Q: What does PBEsol give for the (1 0 0) face of tetragonal AgZn₂GaS₄ [I4̄2m] (slab thickness = 5.5 Å)?
A: The ionization potential is 6.00 eV.

Task: estimate the r2SCAN result for triclinic Gd₂Nb₂PO₇ [P1] (pair in the middle configuration) (remark: doubtful: it includes the strain energy of another functional's geometry).
Answer: interaction energy of the pair (negative for attraction) -3.676 eV

Task: estimate the r2SCAN result for a (110) film of BaPdTe (about 11 Å thick (on the ordered crystal's own axes), with Ca for the outermost Ba).
Answer: ionization potential 4.08 eV

Task: estimate the PET-MAD-S 1.6 (machine-learned potential) result for Ba3Al2GeSi [Imm2].
Answer: bulk modulus 37 GPa